Q: What does r²SCAN+rVV10 give for a surface Si atom (bonded to 4 Ni and Si, and to N of the adsorbate; 0.1 Å above the adsorbate-free surface's top heavy atom) beside intact adsorbed SiH(NMe2)3 on clean NiSi(010) surface (indexed in Pnma with b as the shortest axis) (0.89 nm⁻² coverage) (remark: the thin slab distorts; the surface is metastable, as it has a lower form; at best metastable, as a reacted form is lower)?
A: The minimum Si–Ni bond length is 2.28 Å, the longest Si–Ni bond is 2.43 Å, the Si-Si bond distance is 2.50 Å and the length of the Si-N bond to the adsorbed species is 1.92 Å.